{"formula": "BaTe2S", "sg": "P-42_1m", "xc": "DFT (r2SCAN)", "highest zone-center phonon frequency of the computed cell [cm-1]": 310.6}
{"formula": "3C-SiC", "sg": "F-43m", "xc": "PET-MAD-S 1.6 (machine-learned potential)", "highest zone-center phonon frequency of the computed cell [cm-1]": 805.8}
{"formula": "LiH2N", "sg": "Fddd", "xc": "DFT (r2SCAN)", "highest zone-center phonon frequency of the computed cell [cm-1]": 3503}
{"formula": "Zn2CdS3", "sg": "Cmc2_1", "xc": "DFT (PBE)", "highest zone-center phonon frequency of the computed cell [cm-1]": 311.9, "alloy formation enthalpy from the P63mc parent compounds CdS and ZnS [meV atom⁻¹]": 4.108}
{"formula": "In2Al3B3N8", "sg": "Pm", "xc": "PET-OMAD-S (machine-learned potential)", "highest zone-center phonon frequency of the computed cell [cm-1]": 1094}
{"formula": "CsNaPdI2Br4", "sg": "I-4m2", "xc": "DFT (LDA)", "highest zone-center phonon frequency of the computed cell [cm-1]": 267.8}
{"formula": "AuCu3-type LaBi3", "xc": "DFT (r2SCAN)", "highest zone-center phonon frequency of the computed cell [cm-1]": 93.67}
{"formula": "BaSrTi2O6", "sg": "I4mm", "xc": "DFT (PBE)", "highest zone-center phonon frequency of the computed cell [cm-1]": 767.6}
{"formula": "ordered HgTe0.75S0.25", "sg": "P-43m", "xc": "PET-OMat-S (machine-learned potential)", "highest zone-center phonon frequency of the computed cell [cm-1]": 192.7, "alloy formation enthalpy from the F-43m parent compounds HgTe and HgS [meV atom⁻¹]": 15.68}
{"formula": "ordered ZnSe0.25S0.75", "sg": "P-43m", "xc": "DFT (LDA)", "highest zone-center phonon frequency of the computed cell [cm-1]": 321.7, "alloy formation enthalpy from the F-43m parent compounds ZnS and ZnSe [meV atom⁻¹]": 7.845}
{"formula": "SrCaHgSn", "sg": "I-4m2", "xc": "PET-MAD-S 1.6 (machine-learned potential)", "highest zone-center phonon frequency of the computed cell [cm-1]": 189.0, "alloy formation enthalpy from the Fm-3m parent compounds Sr2HgSn and Ca2HgSn [meV atom⁻¹]": 9.818}
{"formula": "CaZn3F8", "sg": "Pm-3m", "xc": "revPBE", "highest zone-center phonon frequency of the computed cell [cm-1]": 440.7}
{"formula": "ordered Al0.5In0.5Se", "sg": "P1", "xc": "PET-OMat-S+D3(BJ) (machine-learned potential)", "highest zone-center phonon frequency of the computed cell [cm-1]": 337.4}
{"formula": "ordered KBa1.5Ca1.5", "sg": "R3m", "xc": "PET-OMAD-S (machine-learned potential)", "highest zone-center phonon frequency of the computed cell [cm-1]": 117.0}
{"formula": "ordered SnSe0.25S0.75", "sg": "Pm-3m", "xc": "PET-MAD-S 1.6 (machine-learned potential)", "highest zone-center phonon frequency of the computed cell [cm-1]": 99.35}
{"formula": "CoRu3Si8", "sg": "Pm-3m", "xc": "MACE-MPA-0 (machine-learned potential)", "highest zone-center phonon frequency of the computed cell [cm-1]": 352.1}